{"formula": "TiCp2Me2 adsorbed on bare Cu(111)", "case": "coverage 1.14 per nm², intact", "xc": "r2SCAN+rVV10", "remark": "this method missed its lab check", "adsorption energy E_ads (negative = exothermic) [eV]": -0.98}
{"formula": "dissociation of adsorbed SiClF into SiCl* and F* on Si-terminated t-MoSi₂(112) (tetragonal)", "xc": "harmonic transition-state theory on rev-vdW-DF2", "remark": "this method missed its lab check on barriers; the saddle has no imaginary mode on a rigid slab; the surface itself rearranges", "log10 kf(200 °C) in s⁻¹": 5.3, "log10 kf(300 °C) in s⁻¹": 6.5, "log10 kf(400 °C) in s⁻¹": 7.4}
{"formula": "a Si dangling bond (backed by two N and one O) near the interface of Si4O5N2 on Si(001)", "case": "4.1 Å into the amorphous Si4O5N2 from interface 1, total charge 0, reaction: Si-H + HF → Si-F + H2", "xc": "r2SCAN+rVV10 + transition-state theory with a kT/h prefactor", "remark": "one path at one site in one model; an end point may not be fully relaxed; more than one step, with one saddle converged; the products have a lower arrangement; not checked against measurements", "log10 kr (s⁻¹, ZPE-corrected, T = 125 °C)": -11.9, "log10 kr (s⁻¹, ZPE-corrected, T = 400 °C)": -1.5}
{"formula": "the reaction CCHCH2CHCCCH2CO* → CH2CCCHCH2CHC* + CO* on Ir(111)", "xc": "optB88-vdW//rev-vdW-DF2", "remark": "the same calculation in rev-vdW-DF2 missed its lab check", "reaction barrier measured from the adsorbed reactant [eV]": 0.78}
{"formula": "fcc Cu(111) / 3 atomic planes of N-terminated rock-salt TiN(111) / hcp Ru(0001) junction", "case": "listed from the bottom up, matched at 13:9:12 surface cells, strained by up to 2.5%, each crystal's close-packed rows turned from the last one's by 14° then 30°", "xc": "DFT (r2SCAN)", "remark": "an idealized interface", "upper-interface interlayer spacing, TiN–Ru [Å]": 1.57, "shortest N-Ru contact at the top Ru-on-TiN interface [Å]": 1.95, "shortest Ti-Ru contact at the top Ru-on-TiN interface [Å]": 2.91}
{"formula": "*CH₃NCH → *CH₃N + *CH on the Si-terminated (110) facet of Mo₃Si", "xc": "rev-vdW-DF2", "remark": "not checked against measurements", "reaction energy for separately adsorbed reactants and products [eV]": -0.22}
{"formula": "beta-Ga₂O₃", "sg": "C2/m", "case": "point defect Au_Ga, octahedral Ga site, charge +2, no free-carrier scattering, 1e20 defects/cm³", "xc": "HSE06 (partly with r2SCAN force constants) + T-matrix and Boltzmann transport", "remark": "the same calculation in r2SCAN missed its lab check on dopants that give free carriers; the defect's scattering is probably a little low; the longest shear waves are probably too slow", "average inverse relaxation time for phonon-defect scattering at 1 THz [ns⁻¹]": 0.50}
{"formula": "hydroxylated wurtzite ZnO(10-10), with 3.0 terminal OH, 3.0 bridging OH and 3.0 H2O per nm²", "case": "reaction O-H* + ZrCl4 → O-ZrCl3* + HCl (first ligand exchange), 1.34 nm² cell", "xc": "ωB97M-V//r2SCAN+rVV10", "remark": "r2SCAN+rVV10 missed its lab check on barriers; other bonds change too; the saddle may be that of another motion", "energy barrier measured from the adsorbed state [eV]": 1.41, "transition state energy with respect to the isolated reactants [eV]": -1.08, "reverse reaction barrier relative to the adsorbed product state [eV]": 0.11}
{"formula": "amorphous In-Ga-Zn oxide (In:Ga:Zn = 10:1:1)", "case": "In atom (bonded to 6 O; 2.67 Å from the defect) at interstitial H (charge +1; as a hydroxyl; nearest metals In at 2.6 Å, In at 2.7 Å, In at 2.7 Å, Ga at 2.9 Å and In at 3.0 Å)", "xc": "LAK on r2SCAN geometries", "remark": "such values missed their lab check, which had only other elements; a learned potential made the glass", "nuclear quadrupole interaction constant C_Q(¹¹⁵In) [MHz]": 251}
{"formula": "bare W(110)", "case": "surface W atom (bonded to H and 10 W, and to C and Hf of the adsorbate; 0.1 Å above the adsorbate-free surface's top heavy atom; one of 3 alike) beside reacted HfCp2Me2 (split into C10H10Hf (on W) and 2 × CH3 (on W)), coverage 0.88 per nm²", "xc": "r2SCAN ΔSCF on r2SCAN+rVV10 geometries", "remark": "its lab check passed, but had no case like this; other products may be lower", "W 4f7/2 core-level binding energy relative to EF (calibrated against one experimental peak) [eV]": 31.18, "W 4f7/2 binding energy shift relative to the substrate peak [eV]": -0.21, "W 4f7/2 core-level shift excluding final-state screening, relative to the same line of the substrate [eV]": -0.11, "final-state relaxation term in BE(W 4f7/2) − BE(substrate W 4f7/2) [eV]": -0.10}
{"formula": "C", "sg": "Fd-3m", "case": "recoiling C atom, bonded to 4 C, 184-atom cell at 0 K, kicked along [0.69 1 -0.38], 54° from pointing at a bonded neighbour, on a line that passes 0.8 Å from the C atom 4.3 Å ahead, one trajectory after a recoil of 46.9 eV", "xc": "r2SCAN molecular dynamics", "time of maximum potential energy [fs]": 24.5, "recoil atom displacement at peak potential energy [Å]": 3.42, "minimum C–C distance reached in the cell [Å]": 1.08}
{"formula": "isolated N⁰–Lu⁰ atom pair", "case": "lowest electronic state found, relative to the separate atoms", "xc": "scalar-relativistic PBE0", "remark": "not checked against measurements", "potential energy of interaction with the atoms 0.2 Å apart [eV]": 7933.1, "potential energy of interaction with the atoms 0.25 Å apart [eV]": 4819.5, "potential energy of interaction with the atoms 0.3 Å apart [eV]": 3131.7, "potential energy of interaction with the atoms 0.35 Å apart [eV]": 2103.9, "potential energy of interaction with the atoms 0.4 Å apart [eV]": 1447.6, "potential energy of interaction with the atoms 0.45 Å apart [eV]": 1022.6}
{"formula": "amorphous In-Ga-Zn-O (In:Ga:Zn = 1:1:2)", "case": "Zn atom (bonded to 4 O; 3.60 Å from the defect) at an O vacancy holding two H (charge +2; as one H on metal and a hydroxyl; the missing O was bonded to 2 In and 2 Zn; nearest metals In at 2.0 Å, Zn at 2.5 Å, In at 2.8 Å, Zn at 3.1 Å and Zn at 3.5 Å)", "xc": "LAK on r2SCAN geometries", "remark": "such values missed their lab check; a learned potential made the glass", "C_Q (e²qQ/h) of ⁶⁷Zn [MHz]": 20.1}
{"formula": "hydrogen-terminated silicon (111) with one Si-H bond per top-layer atom", "case": "etch step (*Si)3Si(NH2) + H2O(g) → (*Si)2Si(NH2)(OH) + *SiH (H2O breaking the Si-Si back bond), 1.15 nm² cell", "xc": "HSE06-D3(BJ)//r2SCAN+rVV10", "remark": "r2SCAN+rVV10 missed its lab check on barriers", "activation energy Ea with respect to the adsorbed reactant state [eV]": 2.04, "barrier height relative to the separated reactants [eV]": 1.75, "Ea,rev [eV]": 1.60}
{"formula": "GaF₃ in amorphous form", "case": "reaction Ga* + F* + SiCl4(g) → GaCl* + SiFCl3(g) at a top Ga atom (originally bonded to 5 F), 1.39 nm² cell", "xc": "rev-vdW-DF2//r2SCAN+rVV10", "remark": "not checked against measurements; one site of one small amorphous model", "energy change on ligand uptake [eV]": -0.86}
{"formula": "formation of cyclo[CH₂CH₂CH₂CH₂CHCH]* and H* from cyclo[CH₂CH₂CH₂CH₂CH₂CH]* on the Ru(101̄5) facet", "xc": "harmonic transition-state theory on optB88-vdW//rev-vdW-DF2", "remark": "the same calculation in rev-vdW-DF2 missed its lab check on barriers", "log10 kf(200 °C) in s⁻¹": 12.5, "log10 kf(300 °C) in s⁻¹": 12.7, "log10 kf(400 °C) in s⁻¹": 12.8, "common logarithm of the rate constant of the back reaction in s⁻¹ per site, at 300 °C and unit coverages": 6.4}
{"formula": "rutile SnO₂", "case": "point defect Sb_Sn, charge +1, no free-carrier scattering, 1e20 defects/cm³, averaged over directions", "xc": "HSE06 (partly with r2SCAN force constants) + T-matrix and Boltzmann transport", "remark": "the same calculation in r2SCAN missed its lab check on dopants that give free carriers; the defect's scattering is probably a little low", "κL reduction at 300 K [%]": 4.2, "thermal resistivity increment ΔW (300 K) [m K/kW]": 0.92}
{"formula": "AlMe2Cl adsorbed on Ge(100)-(2×1), with one OH and one H on each dimer, and every OH on the same side of the row", "case": "coverage 0.78 per nm², intact", "xc": "HSE06-D3//r2SCAN+rVV10", "remark": "not checked against measurements", "adsorption energy relative to half a free dimethylaluminium chloride molecule, [AlMe2Cl]2 [eV]": -1.23}
{"formula": "unsupported (001) nanosheet comprising 6 cationic layers of m-ZrO₂ (P21/c)", "case": "with 1 × (O replaced by 2 F) on each face per 27 Å² cell", "xc": "one-shot HSE06 on r2SCAN+rVV10 orbitals and geometries", "remark": "not checked against measurements", "E_surf (mean of both faces, relative to the crystal and free HF and H2O at 0 K) [J m-2]": -0.10, "excess energy over the bulk monoclinic (P21/c) polymorph and free HF and H₂O molecules at 0 K [meV per cation]": -27.0, "formation energy of the F-substituted slab from the clean slab and HF with loss of H₂O, per O replaced by 2 F (negative if favourable) [eV]": -2.635, "IP − IP_bare (each from the bulk valence band edge and averaged over both faces) [eV]": 0.10}
{"formula": "gas-phase dissociation Ni(CO)3(SMe2) → Ni(CO)2(SMe2) + CO", "xc": "B2GP-PLYP-D3(BJ)//ωB97X-D3(BJ)", "remark": "not checked against measurements", "BDE(0 K) [eV]": 1.57}
{"formula": "Ca₃Au intermetallic", "sg": "Pnma", "case": "r2SCAN structure, axes c < a < b", "xc": "DFT (r2SCAN)", "ballistic conductance per unit area across the (001) plane [×10¹⁵ S/m²]": 0.350, "ballistic conductance per unit area across the (100) plane [×10¹⁵ S/m²]": 0.309, "ballistic conductance per unit area across the (010) plane [×10¹⁵ S/m²]": 0.361, "ballistic conductance per unit area across the (110) plane [×10¹⁵ S/m²]": 0.346, "ballistic conductance per unit area across the (101) plane [×10¹⁵ S/m²]": 0.319, "ballistic conductance per unit area across the (011) plane [×10¹⁵ S/m²]": 0.362}
{"formula": "melt-quenched amorphous InGaZnO₄ (quench rate 270 K/ps)", "case": "O atom (bonded to 3 In and 1 Zn; 2.56 Å from the defect) at an O vacancy (charge 0; the missing O was bonded to 1 In, 1 Ga and 2 Zn; nearest metals Zn at 1.7 Å, Zn at 1.7 Å, Ga at 1.7 Å, In at 2.4 Å and In at 3.4 Å)", "xc": "LAK on r2SCAN geometries", "remark": "such values missed their lab check; a learned potential made the glass; includes a lasting rearrangement of the glass", "electric quadrupole coupling constant C_Q of the O-17 nucleus [MHz]": 1.76}
{"formula": "α-quartz SiO₂", "case": "Sn_Si-Hᵢ pair, charge +1, atom: O with 1 H at 1.00 Å, 1 Si at 1.71 Å and 1 Sn at 2.09 Å, 1.0 Å from the defect", "xc": "PBEsol ΔSCF on r2SCAN geometries", "remark": "such values missed their lab check", "O 1s core-level shift (CLS) referenced to the ideal bulk crystal [eV]": 2.89}
{"formula": "hydroxylated (1̄11) face of monoclinic-phase HfO₂ with singly coordinated OH at 2.3 nm⁻² and bridging OH at 2.3 nm⁻²", "case": "band of the torsion of OH bonded to Hf (the lower in wavenumber of 2 such; one mode per cell) at the reacting site after the step O-H* + HfI4 → O-HfI3* + HI, 1.3 nm² cell", "xc": "r2SCAN+rVV10", "remark": "not checked against measurements; the product may have lower forms; less sure, as it couples to atoms that were held", "out-of-plane IR intensity per cell [km/mol]": 4.0}